formula & system & functional & remark & result \\
\hline
F-substituted m-HfO2(-111), initially bare, with 10.7 O per nm² removed and 2 F added for each & reaction O(surface) + 2 HF(g) → 2 F(surface) + H2O(g), 1.31 nm² cell & r²SCAN+rVV10 & not checked against measurements; a rebuilt layer, which a real surface needn't reach & mean reaction energy (from zero up to this coverage) -1.69 eV; mean reaction energy (from 6.9 per nm² up to this coverage) -1.28 eV \\
non-crystalline InGaZnO4 formed by cooling at 3 kelvin per picosecond & Zn atom (bonded to 5 O at 1.93 to 2.22 Å), defect-free, quenched sample 3 & r2SCAN meta-GGA & such values missed their lab check; a learned potential made the glass & quadrupole coupling C_Q of ⁶⁷Zn -25.6 MHz; field-gradient asymmetry η 0.27 \\
a-InGaZnO (In:Ga:Zn = 4:1:1) & O atom (bonded to 3 In and 1 Zn; 3.18 Å from the defect) at interstitial H (charge -1; as a hydroxyl; nearest metals Zn at 2.5 Å, In at 2.8 Å, In at 2.8 Å, Ga at 3.0 Å and Ga at 3.1 Å) & r2SCAN meta-GGA & not checked against measurements; a learned potential made the glass; it may ionize in a larger cell; metals trap two of the electrons, and in HSE06 such forms are almost never as stable as charge +1; without the cell's charged background, about 0.2 eV higher per unit of positive charge; with the core hole its sign may differ & initial-state O 1s binding-energy shift (relative to its element's mean in the defect-free film) -0.16 eV; initial-state O 1s binding-energy shift (relative to the same atom without the defect) -0.24 eV \\
reaction MoO2I2(g) + H2(g) → Mo(s) + O2(g) + 2 HI(g) & - & r²SCAN+rVV10//rev-vdW-DF2 & this method missed its lab check, putting depositions too far uphill & electronic reaction energy 5.38 eV; reaction free energy with each gas at 1 bar (200 °C) 4.66 eV; reaction free energy with each gas at 1 bar (300 °C) 4.53 eV; reaction free energy with each gas at 1 bar (400 °C) 4.40 eV \\
the reaction NH* + O* → OH* + N* on Al/Ni-terminated NiAl(110) & - & rev-vdW-DF2 & not checked against measurements & reaction energy (each species adsorbed separately) 0.81 eV \\
amorphous Si3N4 with 4.3 NH2 and 4.3 NH per nm² & reaction [C2H3O2]* + Mo(NtBu)2(NMe2)2 → NMe2* + [C2H3O2]Mo(NtBu)2(NMe2) (Mo(NtBu)2(NMe2)2 = bis(tert-butylimido)bis(dimethylamido)molybdenum) at a full inhibitor layer of acetic acid (bound by AcOH + NH2* → C2H3O2* + NH3; 4.3 per nm²), less one molecule per cell,, 1.16 nm² cell, gas at 10 Pa & transition-state theory on optB88-vdW//r²SCAN+rVV10 & not checked against measurements; an unconfirmed saddle; its edge-sharing tetrahedra may be unusually reactive; one patch of a glass that a learned potential made; the slab has a lower form; with estimated vibrations & log10 of the net rate per site in s⁻¹, ignoring competing reactions (150 °C) -21.0; log10 of the net rate per site in s⁻¹, ignoring competing reactions (250 °C) -18.3; log10 of the net rate per site in s⁻¹, ignoring competing reactions (350 °C) -16.4 \\
single W atom on freestanding pristine monolayer HfS2 in the 1T phase & where it lands & r²SCAN+rVV10 & this method missed its lab check & distance from the sheet's mid-plane 2.14 Å \\
InEt3 adsorbed on bare β-Ga2O3(010) & coverage 0.73 per nm², intact & r²SCAN+rVV10 & partly dissociated, with a bond stretched by over 18%; the surface is metastable, as it has a lower form; at best metastable, as a reacted form is lower in r2SCAN+rVV10; a bond of the surface opens & deformation energy of the surface 1.54 eV; deformation energy of the adsorbate 2.47 eV; interaction energy of the deformed adsorbate and surface -6.59 eV; nonlocal dispersion term of the adsorption energy -0.55 eV \\